DFT results

Formula & System & Method & Remark & Result \\
\hline
ML PbTe (structure type: SnS) & relaxed from a polar initial structure & DFT-PBEsol & not checked against measurements; it has no polar well & valence band maximum with respect to the top-surface vacuum level -4.494 eV; E$_{CBM}$ − E$_{vac}$ (top side) -3.345 eV \\
two-layer GaS in parallel orientation (lower layer AbbA, upper layer BccB) & anion sites in capitals, lowest plane first, at a biaxial strain of +2% & rev-vdW-DF2 with spin-orbit coupling & not checked against measurements & highest valence-band energy minus the top-side vacuum energy, at 0.17 of the way from the Γ point to the K point -6.050 eV; layer-projected weight of the valence band maximum (VBM) on layer 1 from the bottom 50 %; layer-projected weight of the valence band maximum (VBM) on layer 2 from the bottom 50 %; zone-center conduction-band minimum (CBM) measured from the upper-surface vacuum level -4.463 eV; projected weight of the lowest-energy conduction band state on layer 1 from the bottom 50 %; projected weight of the lowest-energy conduction band state on layer 2 from the bottom 50 % \\
bilayer of GaSe-type Ga2SeTe (Se-Ga-Ga-Te from the bottom) in AbbA CaaC stacking & anion positions in capital letters, lowest atomic plane first & DFT (LDA) & not checked against measurements & valence band maximum with respect to the top-surface vacuum level -4.916 eV; E$_{CBM}$ − E$_{vac}$ (top side) -4.032 eV \\
bilayer of GaSe-type GaInS2 (S-Ga-In-S from the bottom) on HfSe2 in AbC BccB stacking & site order bottom to top, uppercase = anion, coherently strained layers & r²SCAN+rVV10 & not checked against measurements & valence band maximum at the Γ point with respect to the top-surface vacuum level -6.244 eV; layer-projected weight of the valence band maximum (VBM) on layer 1 from the bottom 100 %; layer-projected weight of the valence band maximum (VBM) on layer 2 from the bottom 0.00 %; M-point conduction-band minimum (CBM) measured from the upper-surface vacuum level -5.387 eV; projected weight of the lowest-energy conduction band state on layer 1 from the bottom 99 %; projected weight of the lowest-energy conduction band state on layer 2 from the bottom 1 % \\
bilayer of ZrSSe (Se-Zr-S from the bottom) on ZrSSe (S-Zr-Se from the bottom) in AbC AbC stacking & anion positions in capital letters, lowest atomic plane first & DFT (LDA) & not checked against measurements & valence band maximum with respect to the top-surface vacuum level -5.860 eV; E$_{CBM}$ − E$_{vac}$ (top side) -5.456 eV \\
ZrS$_2$ under PtSSe (S-Pt-Se from the bottom), AbC BaC-stacked bilayer & site order bottom to top, uppercase = anion, coherently strained layers & HSE06 on r²SCAN+rVV10 geometries & not checked against measurements & highest valence-band energy minus the top-side vacuum energy, at 0.25 of the way from the Γ point to the K point -5.991 eV; layer-projected weight of the valence band maximum (VBM) on layer 1 from the bottom 18 %; layer-projected weight of the valence band maximum (VBM) on layer 2 from the bottom 82 %; M-point conduction-band minimum (CBM) measured from the upper-surface vacuum level -4.539 eV; projected weight of the lowest-energy conduction band state on layer 1 from the bottom 99 %; projected weight of the lowest-energy conduction band state on layer 2 from the bottom 1 % \\
α-In$_2$Se$_3$-type In$_2$S$_3$ bilayer with AbBcA BaCcB stacking and the fourfold-coordinated cations of both layers away from the interface & anion sites in capitals, lowest plane first, at a biaxial strain of +4% & DFT (LDA) & not checked against measurements & valence band maximum with respect to the top-surface vacuum level -5.398 eV; E$_{CBM}$ − E$_{vac}$ (top side) -5.054 eV \\
a bilayer of H-WSTe (S-W-Te from the bottom) in AbA CbC stacking & sites lettered from the bottom, anions in capitals & r²SCAN+rVV10 & not checked against measurements; rough, as the gap is nearly or fully closed & valence band maximum at the Γ point with respect to the top-surface vacuum level -3.203 eV; layer-projected weight of the valence band maximum (VBM) on layer 1 from the bottom 98 %; layer-projected weight of the valence band maximum (VBM) on layer 2 from the bottom 2 %; E$_C$(K) − E$_{vac}$,top -3.124 eV; projected weight of the lowest-energy conduction band state on layer 1 from the bottom 0.00 %; projected weight of the lowest-energy conduction band state on layer 2 from the bottom 100 % \\
MoSe$_2$ stack of 5 layers with layer stacking AbA BcB CaC AbA CaC, sites lettered from the bottom & anion positions in capital letters, lowest atomic plane first & optB86b-vdW & not checked against measurements & valence band maximum with respect to the top-surface vacuum level -5.178 eV; E$_{CBM}$ − E$_{vac}$ (top side) -4.271 eV \\